DFT results

Calculations on Zn3CdGa2P2N8 (P1) with HISS yield a computed bandgap of 4.12 eV.

Calculations on BeZnGe2P2As2 (P1) with DD-r²SCANH yield a computed bandgap of 1.60 eV.

Calculations on In2Al2NP3 (Amm2) with HSE06 yield a computed bandgap of 0.21 eV.

Calculations on Ti3Pt2CoAl3 (P-62m) with MACE-MPA-0 (machine-learned potential) yield a min. optical phonon freq. at Γ (imag. as negative) of 75.54 cm-1.

Calculations on Mn3Si (trimanganese silicide) (Pm-3m) with HISS (remark: doubtful; without LO-TO splitting) yield a highest Γ-point phonon frequency of 241 cm-1.

With HSE06, we obtain for CaAlNO (Pmc21) a computed bandgap of 3.06 eV.

Calculations on LaAuO3 (P2_1/m) with PBEsol yield an E_f of -1.94 eV per atom.

Calculations on MgZnO2 (Pmmn) (under biaxial strain of +3% in the (100) plane) with PBEsol (remark: without LO-TO splitting) yield a highest Γ-point phonon frequency of 511 cm-1.